Simulation summary

Experimentally, ZnS (phase not stated) has an ionisation energy of 7.5 eV. DFT (PBE) gives a (11-20)-oriented surface of 15R-zinc monosulfide (3.8 Å film) an ionization potential (IP) of 6.17 eV. HSE06@PBE gives GaAl2PAs2 [P3m1] a calculated E_gap of 1.93 eV. DFT (PBE) predicts that a (010)-oriented surface of WRhO2S2 [Cmmm, orthorhombic] (12.0 Å film) (remark: doubtful: it includes the strain energy of another functional's geometry) has a surface energy of 0.52 J/m^2. DFT (PBE) gives ordered In0.8Al0.2Sb0.4As0.6 [C2, monoclinic] a formation energy from the elements of -0.21 eV/atom. DFT (PBEsol) gives a (11-20)-oriented surface of ordered Ge0.75Sn0.25 [P3m1, trigonal] (8.3 Å film, hydrogen-capped) an ionization potential (IP) of 4.62 eV. rVV10 predicts that an ultrathin sheet of 1T-Sc2CCl2 (2 layers) has an EA of 5.22 eV. HSE06@PBE predicts that a film, in (11-20) orientation, of ordered In0.5Ga0.5Sb (about 9 Å thick, with As for the outermost Sb) has an ionization potential (IP) of 5.14 eV. HSE06@PBE predicts that GaAuS3 [Cc] has a calculated E_gap of 2.07 eV. MACE-MPA-0+D3(BJ) (machine-learned potential) predicts that an ultrathin sheet of 2H beta-gallium monoselenide (3 layers) has a cleavage energy E_cl of 0.34 J/m^2. DFT (PBEsol) gives a (100)-oriented surface of ordered Sn0.5Si0.5O2 [Pmn2_1, orthorhombic] (8.9 Å film) an EA of 5.89 eV. BLYP gives a (110)-oriented surface of Al2RhRu [P4/mmm, tetragonal] (8.4 Å film) a work function of 4.33 eV. DFT (PBEsol) predicts that In2AlNP2 [P3m1] has a formation energy from the elements of -0.15 eV/atom. DFT (PBE) gives Al substituting for Zn in MgZnSe2 [R3m] (1 in 7) a unit-cell parameter a of 4.184 Å, a lattice parameter c of 20.32 Å, a mean dopant–neighbour distance over the 4 closest atoms of 2.473 Å and a ΔV/V (per-atom volumes) of 1.749 %. DFT (PBEsol) gives a (100)-oriented surface of Ag2Mo3 [C2/m, monoclinic] (13.6 Å film) a surface energy of 2.81 J/m^2. DFT (PBE) predicts that an O-for-N substitution in Ti2CN [Pmmn, orthorhombic] (1 in 8) (remark: doubtful: it includes the strain energy of another functional's geometry) has a ΔE_sub of -1.87 eV. DFT (PBEsol) gives Ge2Bi2S5 [Cm, monoclinic] a formation energy from the elements of -0.30 eV/atom.